scalar-relativistic r2SCAN gives the isolated neutral Sc–Se diatomic system (lowest state identified, negative values mean the selenium end is negative) a dipole moment at a separation of 2 Å of -4.50 D.
ωB97X-D3(BJ) gives gaseous Ir(HCOO)(cod) (cod: 1,5-cyclooctadiene) a dipole moment of 1.42 D.
PBE0-D3(BJ) predicts that gaseous PbEt has a dipole moment of 0.08 D, a highest occupied molecular orbital eigenvalue, ε_HOMO of -4.42 eV, a computed E_gap (HOMO-LUMO) of 1.79 eV, a zero-point correction of 165.0 kJ/mol, a standard molar entropy S°_m(298 K) of 316 J/(mol K) and a harmonic wavenumber of the strongest infrared band of 3016 cm^-1.
PBE0-D3(BJ) gives gaseous Sc(NEtMe)3 a dipole moment of 1.49 D, a highest occupied molecular orbital eigenvalue, ε_HOMO of -5.49 eV, a computed E_gap (HOMO-LUMO) of 4.80 eV, a zero-point correction of 860.9 kJ/mol, a standard molar entropy S°_m(298 K) of 596 J/(mol K) and a harmonic wavenumber of the strongest infrared band of 2940 cm^-1.
ωB97M-V without VV10//ωB97X-D3(BJ) predicts that gaseous WOF (name: fluorooxotungsten) has a dipole moment of 1.59 D.
scalar-relativistic r2SCAN predicts that the isolated neutral Rb–Cd diatomic system (lowest state identified, negative values mean the cadmium end is negative) has a dipole moment at a separation of 3.5 Å of -1.31 D.
scalar-relativistic r2SCAN gives an isolated pair of neutral He and Sn atoms (lowest electronic state found, positive if the Sn end is positive) a dipole moment at a separation of 0.35 Å of -0.50 D, a dipole moment at a separation of 0.4 Å of -0.55 D, a dipole moment at a separation of 0.45 Å of -0.66 D, a dipole moment at a separation of 0.5 Å of -0.85 D, a dipole moment at a separation of 0.6 Å of -1.48 D and a dipole moment at a separation of 0.7 Å of -2.18 D.
ωB97M-V without VV10//ωB97X-D3(BJ) predicts that gaseous GeEt3 (name: triethylgermanium) has a dipole moment of 0.58 D.
PBE0-D3(BJ) predicts that gaseous GeH2(NH2Me) has a dipole moment of 4.88 D, a highest occupied molecular orbital eigenvalue, ε_HOMO of -5.59 eV, a computed E_gap (HOMO-LUMO) of 4.78 eV, a zero-point correction of 213.1 kJ/mol, a standard molar entropy S°_m(298 K) of 320 J/(mol K) and a harmonic wavenumber of the strongest infrared band of 1854 cm^-1.
ωB97X-V predicts that gaseous Ru(C6H6) has a dipole moment of 0.64 D.
PBE0-D3(BJ) predicts that gaseous Nb(iBu)F4 has a dipole moment of 2.21 D, a highest occupied molecular orbital eigenvalue, ε_HOMO of -8.55 eV, a computed E_gap (HOMO-LUMO) of 5.71 eV, a zero-point correction of 341.2 kJ/mol, a standard molar entropy S°_m(298 K) of 461 J/(mol K) and a harmonic wavenumber of the strongest infrared band of 685 cm^-1.
scalar-relativistic r2SCAN predicts that the isolated neutral N–Tc diatomic system (lowest state identified, negative values mean the technetium end is negative) has a dipole moment at a separation of 0.15 Å of 0.03 D, a dipole moment at a separation of 0.2 Å of 1.00 D, a dipole moment at a separation of 0.25 Å of 2.28 D, a dipole moment at a separation of 0.3 Å of 2.25 D, a dipole moment at a separation of 0.35 Å of 1.86 D and a dipole moment at a separation of 0.4 Å of 1.06 D.